{"formula": "reaction Ni(PF3)4(g) + SiCl4(g) + 2 H2(g) → NiSi(s) + 4 PF3(g) + 4 HCl(g)", "xc": "rev-vdW-DF2", "remark": "this method missed its lab check, putting depositions too far uphill", "electronic reaction energy [eV]": 3.85, "reaction free energy with each gas at 1 bar (200 °C) [eV]": 0.56, "reaction free energy with each gas at 1 bar (300 °C) [eV]": -0.07, "reaction free energy with each gas at 1 bar (400 °C) [eV]": -0.70}
{"formula": "initially clean NiAl(110) after adsorption of 1.1 O atoms per nm²", "case": "removal of one surface atom as Ni(g), 0.92 nm² cell", "xc": "RPBE//r2SCAN+rVV10", "remark": "not checked against measurements; an upper bound", "removal energy (at the easiest site found, with any ligands taken from the surface) [eV]": 4.66}
{"formula": "GB diffusion of As in fcc Cu, Σ9 (221)[1-10] symmetric tilt boundary", "xc": "RPBE", "remark": "the same calculation in r2SCAN missed its lab check", "migration barrier of the pair of substitutional As and a vacancy on Cu sites (along [1-10]) [eV]": 0.36, "migration barrier of the pair of substitutional As and a vacancy on Cu sites (along [11-4]) [eV]": 0.56, "migration barrier of the As interstitial or interstitialcy (along [1-10]) [eV]": 0.33, "migration barrier of the As interstitial or interstitialcy (along [11-4]) [eV]": 0.40}
{"formula": "non-crystalline SiO2 with 4.1 surface OH groups per square nanometer", "case": "reaction O-[C4H12NSi]* + MoOCl4 → O-MoCl4(O[C4H12NSi])* at a full inhibitor layer of bis(dimethylamino)dimethylsilane (bound by SiMe2(NMe2)2 + H* → SiC4H12N* + C2H7N; 2.1 per nm²), 1.45 nm² cell", "xc": "rev-vdW-DF2//r2SCAN+rVV10", "remark": "not checked against measurements; its electronic state is in doubt; one patch of a glass that a learned potential made; the adsorbed precursor is ionized, so this holds only at about one per cell; the slab has a lower form", "activation barrier (from the adsorbed state) [eV]": 2.31}
{"formula": "the second transition state in the aqueous cleavage of the Si-N bond of Si(NH2)2(OH)-N(SiH3)2 (a cluster model of silicon nitride) by acid hydrolysis with H3O⁺", "case": "3 further explicit waters, etchant at 1 mol/L, associative path; at this point: 3 H transfers", "xc": "B3LYP-D4/C-PCM", "Si-N distance (bond to the leaving group) [Å]": 1.756, "magnitude of the imaginary frequency [cm-1]": 370}
{"formula": "the gas-phase reaction WF6(OMe2) → WF6 + Me2O", "xc": "r2SCAN-D4//PBE0-D3(BJ)", "remark": "this method missed its lab check; a ligand is only loosely held", "bond dissociation enthalpy at 298 K [kJ/mol]": 8.5}
{"formula": "4H-carborundum", "sg": "P63mc, No. 186", "case": "O-Cl pair (O_i–Cl_C), in its lowest form at each charge", "xc": "DFT (r2SCAN)", "remark": "its two charges lie on unlike sites or axes; not checked against measurements", "transition level above valence band (+3/+1) [eV]": 0.18, "pressure coefficient of the transition level's height above the valence band (+3/+1) [meV/GPa]": -6, "pressure coefficient of the transition level's depth below the conduction band (+3/+1) [meV/GPa]": 8}
{"formula": "gas-phase ion-pair formation e⁻ + TeMe(SiH3) → TeMe⁻ + SiH3⁺ + e⁻", "xc": "CCSD(T)//ωB97X-D3(BJ)", "remark": "not checked against measurements", "thermochemical threshold energy at 0 K [eV]": 8.99}
{"formula": "MoSi2 (moly disilicide)", "sg": "I4/mmm, No. 139", "case": "Mg incorporated on the Mo sublattice", "xc": "r2SCAN + defect scattering theory", "remark": "not checked against measurements; only the initial slope, as a whole at.% may add far less; may not be converged with the cell's size", "residual resistivity in the dilute limit (averaged over directions) [μΩ cm per at.%]": 137, "residual resistivity in the dilute limit (along a) [μΩ cm per at.%]": 191, "residual resistivity in the dilute limit (along c) [μΩ cm per at.%]": 29.7}
{"formula": "isolated neutral Be–Ba atom pair", "case": "lowest electronic state found, head-on collision, by centre-of-mass energy", "xc": "scalar-relativistic LDA", "remark": "not checked against measurements", "distance of closest approach (at 1 eV) [Å]": 2.118, "distance of closest approach (at 3 eV) [Å]": 1.832, "distance of closest approach (at 10 eV) [Å]": 1.468, "distance of closest approach (at 30 eV) [Å]": 1.172, "distance of closest approach (at 100 eV) [Å]": 0.850, "distance of closest approach (at 300 eV) [Å]": 0.602}
{"formula": "thermal ALD of Mo on Mo(110) using CpMo(CO)3H followed by HI and then H2", "case": "doses: 10 Pa for 2 s then 100 Pa for 10 s then 100 Pa for 10 s, with 5 s purges", "xc": "a mean-field microkinetic model on r2SCAN+rVV10//rev-vdW-DF2 (worse than guessing on published processes)", "remark": "this model missed its lab check; the model has no sink for the precursor's carbon, so any that stays limits growth; no growth of Mo, with solid MoC favoured; that may be false, as this functional puts deposition too far uphill", "net Mo growth per cycle (200 °C) [atoms/nm²]": 0.00, "net Mo growth per cycle (300 °C) [atoms/nm²]": 0.029, "net Mo growth per cycle (400 °C) [atoms/nm²]": 0.058}
{"formula": "H2O2 on the (111) surface of iridium", "xc": "rev-vdW-DF2", "shortest bond from adsorbate O to surface Ir [Å]": 2.23, "longest O-H bond length within the adsorbate [Å]": 1.00, "O-O bond length within the adsorbate [Å]": 1.48}